DFT results

* an isolated pair of neutral F and K atoms, lowest electronic state found, head-on collision, by centre-of-mass energy: scalar-relativistic CCSD(T) (remark: not checked against measurements) distance of closest approach (at 1000 eV) 0.3661 Å, distance of closest approach (at 3000 eV) 0.2243 Å
* the aqueous cleavage of the W-O bond of WO2(OH)-OWO2OH (a cluster model of WO3) by HO2⁻ (keeping its O-O bond), 3 further explicit waters, etchant at 1 mol/L, a path on which the metal first binds the new group: r²SCAN-D4/SMD//B3LYP-D4 (remark: this method missed its lab check; the change with temperature is unreliable; rough, as its top isn't a saddle; the metal has fewer neighbors than in many solids, so may react far more easily than its film; the metal may hold too few waters; ωB97M-V's barriers on metals are below measured ones; forms with a further bridge, which can be much lower, were left out) log10 of the Eyring rate per bond in s⁻¹ (80 °C, 1 mol/L of etchant) 9.2
* splitting of chemisorbed CH3CHCH into adsorbed CH3CHC and a hydrogen adatom on Al-terminated θ-CuAl2(001): harmonic transition-state theory on optB88-vdW//rev-vdW-DF2 (remark: the same calculation in rev-vdW-DF2 missed its lab check on barriers) log10 of the forward rate constant in s⁻¹ (200 °C) 2.6, log10 of the forward rate constant in s⁻¹ (300 °C) 4.6, log10 of the forward rate constant in s⁻¹ (400 °C) 5.9, log10 of the backward rate constant in s⁻¹ (300 °C, per site at unit coverages) 9.0
* CO adsorbed on Si(100)-(2×1), with one Cl on each dimer atom, coverage 0.85 per nm², intact: r²SCAN+rVV10 net Bader charge on the adsorbate 0.00 e, vacuum level shift on adsorption 0.00 eV
* single Cu adatom at an Ru-substituted A-type step of Cu(111), with every second edge atom replaced by Ru: transition-state theory on RPBE with PBEsol's prefactor (remark: the same calculation in r2SCAN+rVV10 missed its lab check on barriers; the added element's arrangement is assumed; only a scale, as the barrier is under 3 kT) rate per path of hopping on the terrace (100 °C) 1.3e+11 s⁻¹, rate per path of hopping on the terrace (250 °C) 2.8e+11 s⁻¹, rate per path of hopping on the terrace (400 °C) 4.3e+11 s⁻¹
* bare RuAl(110), C atom (bonded to 3 H and C; one of 2 alike) of intact adsorbed SiH3(NEt2), coverage 1.00 per nm²: PBEsol ΔSCF on r²SCAN+rVV10 geometries (remark: its lab check passed, but had no case like this; at best metastable, as a reacted form is lower) core-level C 1s binding energy (from the Fermi level, calibrated to one measured line) 284.84 eV
* pristine Mo(110), reaction [C8H17S]* + MoCl5 → Cl* + [C8H17S]MoCl4* at a full inhibitor layer of 1-octanethiol (bound by OctSH → C8H17S* + ½ H2; 5.9 per nm²), less one molecule per cell,, 10 Pa gas pressure, 1.54 nm² cell: transition-state theory on r²SCAN+rVV10 (remark: not checked against measurements; each molecule is taken to wait as the bound ion; from a constrained structure, not a true saddle; the adsorbed precursor is ionized, so this holds only at about one per cell; the rate leaves out the wait in a deeper state, so may be far too fast; the reference layer relaxed to a lower form; the top may be a constrained point on the way into the layer; with estimated vibrations) Arrhenius activation energy of the reaction from the adsorbed state (400 °C) 1.08 eV, log10 of the prefactor of the reaction from the adsorbed state in s⁻¹ (400 °C) 12.2, log10 of the rate constant of the reaction from the adsorbed state in s⁻¹ (400 °C) 4.1
* amorphous 4:1:1 indium-gallium-zinc oxide, Ga atom (bonded to 4 O; 2.99 Å from the defect) at interstitial H (charge +1; as a hydroxyl; nearest metals In at 2.4 Å, In at 2.8 Å, In at 2.8 Å, In at 2.9 Å and Ga at 3.0 Å): LAK on r²SCAN geometries (remark: such values missed their lab check; a learned potential made the glass) quadrupole coupling C_Q of ⁷¹Ga -18.1 MHz
* a-InGaZnO4 at a low density of 4.75 g/cm³, metal with a share of the trapped electrons at interstitial H (charge -1; with two electrons trapped on metals): HSE06 ΔSCF on r²SCAN geometries (remark: not checked against measurements; a learned potential made the glass; most sites may ionize in a larger cell; some sites include a lasting rearrangement of the glass; most sites are probably less stable than at charge +1) scatter (1σ) of the core-level Zn 2p binding-energy shift (over 7 sites where that is Zn) 0.27 eV
* GaN [P63mc], hexagonal wurtzite, stretched by the same strain along both axes in (10-10), thickness unconstrained: DFT-r2SCAN distance between the Ga-N neighbours that the load stretches most (at 0% biaxial strain) 1.955 Å, distance between the Ga-N neighbours that the load stretches most (at 0.8% biaxial strain) 1.966 Å, distance between the Ga-N neighbours that the load stretches most (at 2% biaxial strain) 1.983 Å, distance between the Ga-N neighbours that the load stretches most (at 4% biaxial strain) 2.016 Å, distance between the Ga-N neighbours that the load stretches most (at 6% biaxial strain) 2.051 Å, distance between the Ga-N neighbours that the load stretches most (at 8% biaxial strain) 2.091 Å
* intermediate in the aqueous cleavage of the Si-O bond of Si(OSi(OH)3)(OH)2-OSi(OH)3 (a cluster model of SiO2) by H3PO4, 3 further explicit waters, etchant at 1 mol/L, associative path; at this point: adduct: B3LYP-D4/C-PCM Si-O distance (bond to the leaving group) 1.649 Å
* monoclinic HfO2, (H_{i} + In_{Hf}) complex, charge state 0: DFT-r2SCAN Bader charge of Hf (one atom 3.1 Å from the defect's centre) 2.63 e, Bader charge of O (one atom 3.2 Å from the defect's centre) -1.33 e, Bader charge of O (one atom 3.3 Å from the defect's centre) -1.31 e, Bader charge of O (one atom 3.4 Å from the defect's centre) -1.33 e, Bader charge of O (one atom 3.6 Å from the defect's centre) -1.30 e, Bader charge of Hf (one atom 4.1 Å from the defect's centre) 2.65 e